When an isolated pair of neutral Sc and Zr atoms (lowest electronic state found, head-on collision, by centre-of-mass energy) is calculated with scalar-relativistic Hartree-Fock (remark: not checked against measurements), the distance of closest approach (at 3000 eV) is 0.3904 Å.

When single Ca atom on freestanding monolayer h-BN with a tetravacancy (one N and its three nearest neighbours missing) is calculated with rev-vdW-DF2 on r2SCAN+rVV10 geometries (remark: the same calculation in r2SCAN+rVV10 missed its lab check), the binding energy (at its deepest site, against the free atom, positive if bound) is 7.98 eV and the energy relative to an adatom on the pristine sheet (at its deepest site) is -7.77 eV.

We ran CCSD(T)//ωB97X-D3(BJ) on the gas-phase ligand exchange Ta(CH3)3Cl2 + Si2H6 → TaH(CH3)2Cl2 + CH3SiH2SiH3 (remark: not checked against measurements) and found that its reaction enthalpy at 298 K is 1.7 kJ/mol.

We ran harmonic transition-state theory on r2SCAN+rVV10//rev-vdW-DF2 on WI₂(ads) → WI(ads) + I(ads) on the W(110) surface (remark: the same calculation in rev-vdW-DF2 missed its lab check on barriers; a pose with a barely broken bond is lower; a lower minimum than the products' lies just after the saddle; the path may not begin at the reactant's pose) and found that its log10 of the backward rate constant in s⁻¹ (300 °C, per site at unit coverages) is 10.5.

We ran ωB97M-V/SMD//B3LYP-D4 on the intermediate in the aqueous cleavage of the Si-Si bond of SiH2(OH)-SiH2BH3⁻ (a cluster model of boron-doped silicon) by HF (3 further explicit waters, etchant at 1 mol/L, associative path; at this point: adduct) and found that its Si-Si Wiberg bond order (bond to the leaving group) is 0.95, its intrinsic atomic orbital charge on the central Si is 0.85 e, its intrinsic atomic orbital charge on the leaving Si is 0.28 e and its Si-F Wiberg bond order (new bond) is 0.32.

When the reaction O-H* + AlEt3 → O-AlEt2* + C2H6 (AlEt3 = triethylaluminium) on methylated a-SiO₂ representing SiOCH, with surface densities of 2.8 nm⁻² for Si-CH₃ and 1.4 nm⁻² for OH (1.45 nm² supercell) is calculated with ωB97M-V//r2SCAN+rVV10 with a CCSD(T) cluster correction (remark: r2SCAN+rVV10 missed its lab check on barriers; one patch of a glass that a learned potential made; the slab may have a lower form), the transition-state energy (relative to the separated reactants) is -0.69 eV.

We ran rev-vdW-DF2 on EtNH2 adsorbed on bare TiN(100) (non-dissociative adsorption, θ = 0.86 nm⁻²) and found that its shortest bond from adsorbate N to surface Ti is 2.29 Å.

We ran r2SCAN+rVV10 on one HF molecule in FSG (SiOF) with 7 at.% F (modeled as Si₃₆F₈O₆₈) (one amorphous cell, at its Si6O6 ring bottleneck, nearest atom 2.26 Å from the center in the gas-free matrix, minimum penetrant–matrix distance H–O 1.56 Å) (remark: not checked against measurements; the glass is a bond-switching model) and found that its barrier to permeation (highest point of the easiest path through the glass, relative to the free gas) is 0.03 eV, its barrier to diffusion (highest point of the easiest path through the glass, relative to the lowest site) is 0.56 eV and its zero-point correction to the barrier to permeation is 0.09 eV.

When the gas-phase reaction MoCl4 → MoCl3 + Cl is calculated with a collision-limit estimate on r2SCAN-D4//PBE0-D3(BJ) with Lindemann falloff (remark: not checked against measurements), the log10 of an upper bound on the rate constant in s⁻¹ (300 °C, in 100 Pa of N2) is -16.1.

When the gas-phase electron-impact dissociative ionization OBr₂ + e⁻ → Br⁺ + BrO + 2e⁻ is calculated with ωB97M-V//ωB97X-D3(BJ) (remark: not checked against measurements), the thermochemical threshold energy at 0 K is 12.94 eV.

When perovskite SrZrO3 with 4 Ba for Sr in 8 formula units (one quasi-random cell, stress-free, space group Pmm2, pseudocubic axes a ≤ b ≤ c) is calculated with PBEsol on r2SCAN+rVV10 geometries (remark: not checked against measurements), the mean Born effective charge of Zr along a is 6.00 e, the mean Born effective charge of Zr along b is 6.00 e, the mean Born effective charge of Zr along c is 6.06 e, the mean Born effective charge of O along a is -2.86 e, the mean Born effective charge of O along b is -2.87 e and the mean Born effective charge of O along c is -2.92 e.

When an O atom (bonded to 3 In and 1 Zn; 3.92 Å from the defect) at an O vacancy holding one H (charge +1; as H on metal; the missing O was bonded to 4 In; nearest metals In at 2.2 Å, In at 2.2 Å, In at 2.5 Å, In at 3.1 Å and Zn at 3.4 Å) in amorphous phase of In-Ga-Zn-O with 10:1:1 cation stoichiometry is calculated with DFT (r2SCAN) (remark: such values missed their lab check; a learned potential made the glass), the quadrupole coupling C_Q of ¹⁷O is -2.50 MHz and the field-gradient asymmetry η is 0.71.

When an interstitial nitrogen atom in zinc(II) oxide (total spin moment of 2 μB in the +1 charge state and 1 μB in the 0 charge state) is calculated with DD-r2SCAN (remark: from an extrapolated curve; such values missed their lab check), the relaxation energy (charge 0, from the geometry of charge +1) is 1.30 eV and the Huang Rhys factor (charge 0, from the geometry of charge +1) is 32.

When Ir_i in a-SiN:H ([H] = 20 at.%) (EF = Eg/2 above the VBM) is calculated with DD-PBE0 on r2SCAN geometries (remark: not checked against measurements; the glass is a bond-switching model; no lower charge was tried), the most stable charge state is -1 e.

We ran transition-state theory on ωB97M-V//PBE0-D3(BJ) on the gas-phase reaction TaCl4(NHMe) → TaHCl4 + HN=CH2 (remark: not checked against measurements; the saddle lies below the separated products) and found that its log10 of the high-pressure rate constant in s⁻¹ (200 °C) is -7.6, its log10 of the high-pressure rate constant in s⁻¹ (300 °C) is -4.1 and its log10 of the high-pressure rate constant in s⁻¹ (400 °C) is -1.5.

When the removal of one surface atom as CuO(g) on clean Cu(110) surface after uptake of 8.4 O atoms/nm² (0.72 nm² surface cell) is calculated with r2SCAN+rVV10 (remark: not checked against measurements; a rebuilt layer, which a real surface needn't reach; an upper bound), the removal energy (at the easiest site found, with any ligands taken from the surface) is 5.81 eV.

When a free-standing (111) slab of polar orthorhombic (Pca21) Hf₀.₅Zr₀.₅O₂ with 3 cation layers (polar axis c, Hf and Zr in alternate planes, in-plane lattice relaxed, with areas as cut, bare) is calculated with r2SCAN+rVV10 (remark: not checked against measurements; the k-mesh can miss a band edge), the ionisation energy (polarization's positive face) is 6.29 eV, the ionisation energy (polarization's negative face) is 7.49 eV, the electron affinity (polarization's positive face) is 2.51 eV, the electron affinity (polarization's negative face) is 3.71 eV and the theoretical band gap (counting any surface states) is 3.78 eV.

When the reaction SiCl2F2* → SiCl2F* + F* on Si-terminated Mo5Si3(110) is calculated with rev-vdW-DF2 (remark: this method missed its lab check), the activation barrier from the adsorbed reactant is 0.97 eV and the energy of the transition state relative to the gas-phase reactant is 0.63 eV.

When an O atom (bonded to 1 In and 3 Zn; 2.78 Å from the defect) at an O vacancy holding two H (charge 0; as two H on metals; the missing O was bonded to 1 In and 3 Zn; nearest metals Zn at 2.0 Å, Zn at 2.1 Å, In at 2.4 Å, Zn at 2.6 Å and Zn at 2.6 Å) in a-InZnO (In:Zn = 1:5) is calculated with DFT (r2SCAN) (remark: not checked against measurements; a learned potential made the glass; with the core hole its sign may differ), the initial-state O 1s binding-energy shift (relative to its element's mean in the defect-free film) is 0.45 eV and the initial-state O 1s binding-energy shift (relative to the same atom without the defect) is 0.54 eV.

When the reaction Si-H* + Ru(dmpd)2 → Si-Ru(dmpd)* + Hdmpd (with further changes of bonds; Ru(dmpd)2 = bis(2,4-dimethylpentadienyl)ruthenium) on 2×1-reconstructed Si(100) with both atoms of each dimer terminated by one H apiece (supercell area 1.18 nm², p_gas = 10 Pa) is calculated with transition-state theory on r2SCAN+rVV10 (remark: this method missed its lab check on sticking probabilities; a lower path may exist; crowded by its periodic images; the saddle may be that of another motion; with estimated vibrations), the Arrhenius activation energy of the reaction from the adsorbed state (250 °C) is 1.37 eV, the log10 of the prefactor of the reaction from the adsorbed state in s⁻¹ (250 °C) is 9.9, the log10 of the rate constant of the reaction from the adsorbed state in s⁻¹ (250 °C) is -3.3, the log10 of the reverse rate constant in s⁻¹ (250 °C) is 0.1 and the log10 of the reaction probability per collision (250 °C) is -16.2.

When the reaction O-H* + Zr(NMe2)4 → O-Zr(NMe2)3* + HNMe2 (Zr(NMe2)4 = tetrakis(dimethylamido)zirconium) on amorphous Al₂O₃ surface bearing 7.2 OH groups per nm² (1.11 nm² supercell) is calculated with HSE06-D3(BJ)//r2SCAN+rVV10 (remark: r2SCAN+rVV10 missed its lab check on barriers; crowded by its periodic images; includes a surface proton's move; one patch of a glass that a learned potential made; the slab has a lower form), the activation barrier (from the adsorbed state) is 0.24 eV.

We ran LAK on r2SCAN geometries on a Ga atom (neighbours O at 1.81, 1.85 and 1.88 Å; nearest metal Ga at 2.99 Å; 1.68 Å from the defect) with the most spin in its sphere at an O vacancy (charge +1; the missing O was bonded to 1 In and 2 Ga; nearest metals Ga at 1.6 Å, Ga at 1.7 Å, In at 2.6 Å, Ga at 3.3 Å and In at 3.7 Å) in a-InGaO (In:Ga = 1:5) (remark: not checked against measurements; a learned potential made the glass; the isotropic part lacks core polarization; this form is never the stable one in HSE06) and found that its isotropic ⁶⁹Ga hyperfine coupling is 1881 MHz, its principal ⁶⁹Ga hyperfine value (smallest in size) is 1808 MHz, its principal ⁶⁹Ga hyperfine value (middle in size) is 1808 MHz and its principal ⁶⁹Ga hyperfine value (largest in size) is 2028 MHz.

We ran PBEsol + Landauer transport on the Σ99 (557)[1-10] symmetric tilt grain boundary in fcc Al (remark: the same calculation in r2SCAN missed its lab check) and found that its specific resistance is 0.287 fΩ m², its mean electron reflection probability is 29.8 % and its Landauer conductance per area is 1.037 ×10¹⁵ S/m².

When substitutional nitrogen on the oxygen site in corundum-type gallium(III) oxide (under the most favourable growth conditions for the dopant, Δμ_N = -1.03 eV and Δμ_O = -3.27 eV relative to the elemental phases) is calculated with r2SCAN with HSE06 band edges (remark: not checked against measurements), the formation energy with Fermi level at valence band top (charge +3) is -1.45 eV, the formation energy with Fermi level at valence band top (charge +2) is 0.00 eV, the formation energy with Fermi level at valence band top (charge 0) is 2.73 eV, the formation energy with Fermi level at valence band top (charge -1) is 5.05 eV and the formation energy with Fermi level in mid gap is 2.73 eV.